DFT results

## Cu (space group Fm-3m), shear plane (111), shear direction [11-2], remaining stresses zero
r²SCAN results
strain normal to the plane (at 15.8% shear strain): 0.3 %
strain normal to the plane (at 17.5% shear strain): 0.2 %

## GaAs (space group F-43m), in shear on (110) along [001], other stresses relaxed
r²SCAN results
strain normal to the plane (at 1.4% shear strain): 0.0 %
strain normal to the plane (at 3.5% shear strain): 0.0 %
strain normal to the plane (at 7% shear strain): 0.1 %
strain normal to the plane (at 10.5% shear strain): 0.2 %
strain normal to the plane (at 14% shear strain): 0.4 %
strain normal to the plane (at 17.5% shear strain): 0.7 %

## Si (space group Fd-3m), ordered alloy with arsenic at a site fraction x = 1/16 on the silicon sublattice, electrically neutral F-43m cell of Si<sub>15</sub>As, shear loading along [11-2] on (111), fully relaxed apart from the imposed shear
r²SCAN results
strain normal to the plane (at 1.4% shear strain): 0.0 %
strain normal to the plane (at 3.5% shear strain): 0.1 %
strain normal to the plane (at 7% shear strain): 0.3 %
strain normal to the plane (at 10.5% shear strain): 0.5 %
strain normal to the plane (at 14% shear strain): 0.6 %
strain normal to the plane (at 17.5% shear strain): 0.7 %

## aluminum nitride (AlN) (space group P6<sub>3</sub>mc), wurtzite-type, shear along [1-100] on (0001) superimposed on a constant 4 GPa hydrostatic pressure, other stresses relaxed, stress and strain excluding the hydrostatic preload
r²SCAN results
strain normal to the plane (at 21% shear strain): 1.6 %
strain normal to the plane (at 24.5% shear strain): 1.9 %
strain normal to the plane (at 28% shear strain): 2.1 %
strain normal to the plane (at 31.5% shear strain): 2.2 %